r2SCAN+rVV10 run on amorphous Si₃N₄ with surface densities of 4.3 NH₂ and 4.3 NH per nm², reaction N-H* + MoO2Cl2 → N-MoO2Cl* + HCl at a full inhibitor layer of HCOOH (bound by HCOOH + NH2* → CHO2* + NH3; 4.3 per nm²), A = 1.16 nm² per cell (remark: an unconfirmed saddle; one patch of a glass that a learned potential made; the slab has a lower form) finished: Bader charge of the reacting N atom at the transition state = -1.98 e, Bader charge of the reacting H atom at the transition state = 0.42 e, Bader charge of the reacting Mo atom at the transition state = 2.55 e, Bader charge of the reacting Cl atom at the transition state = -0.54 e
HSE06 on r2SCAN geometries run on amorphous InGaZnO4 (cooled at 3 K/ps), Ga atom (bonded to 5 O at 1.84 to 2.18 Å), defect-free, quenched sample 3 (remark: such values missed their lab check; a learned potential made the glass) finished: quadrupole coupling C_Q of ⁷¹Ga = 12.4 MHz
r2SCAN+rVV10//rev-vdW-DF2 run on step in which adsorbed NH₃ and adsorbed O react to give adsorbed NH₂ and adsorbed OH on Mo(110) (remark: the same calculation in rev-vdW-DF2 missed its lab check; the barrier may be too low, as DFT didn't follow the whole path; a lower minimum lies just before the saddle) finished: activation barrier from the separately adsorbed reactants = 0.95 eV
DD-RSH-CAM run on cubic diamond (C), Co substitutional (Co_C) finished: distance from the Co atom to its nearest neighbour, C (charge -2) = 1.78 Å, displacement of the Co atom from the lattice site (charge -2) = 0.00 Å
r2SCAN ΔSCF on HSE06 geometries run on Al₂O₃ (amorphous) on (112̄0) ZnO, O atom (bonded to 3 Al at 1.79 to 1.80 Å; 5.2 Å into the amorphous Al2O3 from the interface) in a stack (remark: atoms' shifts narrowly missed their lab check; one small model of the interface; includes this model's interface dipole) finished: core-level O 1s binding-energy shift (relative to the mean line inside the ZnO) = 1.06 eV
HSE06 run on wurtzite AlN with Gd on 33.3% of the cation sites, stress-free, one quasi-random Al32Gd16N48 cell finished: longitudinal sound speed along c at open circuit = 6.91 km/s
rev-vdW-DF2 run on the reaction N2* → 2 N* on Ru(10-15) (remark: not checked against measurements) finished: reaction energy (each species adsorbed separately) = -1.24 eV
LDA run on substitutional Co (Si site) at the (110) twin boundary of NiSi in the MnP structure, 2.94 solute atoms/nm² finished: magnetic moment of the Co solute = 0.74 μB
B2GP-PLYP-D3(BJ)//ωB97X-D3(BJ) run on gaseous Ru(EtCp)2, name: bis(ethylcyclopentadienyl)ruthenium finished: vertical ionization energy = 7.20 eV
DD-PBE0 on HSE06 geometries run on c-Si, Mo interstitial (Moᵢ), charge +1, spin 1/2, about C3v symmetry, nucleus: Mo with 10 Si at 2.43 to 2.80 Å, part of the defect and with the most spin (remark: transition-metal guests' couplings missed their lab check; sensitive to the k-mesh; rough, as it's sensitive to the k-mesh; the orbital term is left out, and may be large) finished: isotropic ⁹⁵Mo hyperfine coupling a = 21.7 MHz, axial ⁹⁵Mo hyperfine coupling b (A∥ = a + 2b) = -7.78 MHz
PBEsol on r2SCAN geometries run on Ta₄N₃ (I4/mmm), Al on the Ta site (Al_Ta), ordered alloy, most stable of the symmetry-inequivalent sites (remark: not checked against measurements) finished: solution energy (against bulk Al and bulk Ta) = 0.97 eV
r2SCAN+rVV10 run on Ba-alloyed SrTiO₃ perovskite with 4 Ba on the Sr sublattice per 8 formula units, one quasi-random cell, (001) film at -3% biaxial strain, space group P42mc (remark: not checked against measurements; for one orientation of the dopants) finished: strain energy relative to the stress-free cell = 81.7 meV per formula unit, mean in-plane stress (positive if tensile) = -7.8 GPa
r2SCAN+rVV10 run on germanium-doped tetragonal-phase Hf₀.₅Zr₀.₅O₂ (P42/nmc), doping level 6.25% of cation sites, epitaxially strained to the (111) plane of the polar phase at 0% biaxial strain, in its own lowest-energy orientation, single Hf₁₅Zr₁₅Ge₂O₆₄ SQS finished: density = 8.138 g/cm³, effective polar phonon frequency = 194 cm-1
ωB97M-V//r2SCAN+rVV10 run on AlN(0001) slab in which three of every four top aluminum atoms carry NH₂ and the fourth carries NH₃, bis(acetylacetonato)dioxomolybdenum adsorbed, A = 1.00 nm² per cell (remark: not checked against measurements; crowded by its periodic images; the polar slab has an unscreened field) finished: molecular adsorption energy (negative if bound) = -1.11 eV
r2SCAN run on amorphous InGaZnO_x (In/Ga/Zn molar ratio 4/1/1), O atom (bonded to 4 In; 2.59 Å from the defect) at an O vacancy holding one H (charge +1; as H on metal; the missing O was bonded to 3 In and 1 Ga; nearest metals In at 2.2 Å, In at 2.2 Å, In at 2.3 Å, Ga at 2.4 Å and In at 3.1 Å) (remark: not checked against measurements; a learned potential made the glass; without the cell's charged background, about 0.2 eV higher per unit of positive charge; with the core hole its sign may differ) finished: initial-state O 1s binding-energy shift (relative to its element's mean in the defect-free film) = -0.04 eV, initial-state O 1s binding-energy shift (relative to the same atom without the defect) = 0.24 eV
harmonic transition-state theory on r2SCAN+rVV10//rev-vdW-DF2 run on dissociation of adsorbed CH₃CH into adsorbed CH₃C and an adsorbed H atom on Si-terminated PtSi(011) (axes b < a < c) (remark: the same calculation in rev-vdW-DF2 missed its lab check on barriers) finished: log10 of the forward rate constant in s⁻¹ (200 °C) = -2.8, log10 of the forward rate constant in s⁻¹ (300 °C) = 0.0, log10 of the forward rate constant in s⁻¹ (400 °C) = 2.0